orthorhombic Al2O3S5W2 (space group Imm2, orthorhombic) by vdW-DF3-opt2 (remark: doubtful: the cell and its end members may not have kept one structure) => energy of mixing from WAlO4 and WAlS4 in the Cmmm structure 58.35 meV/atom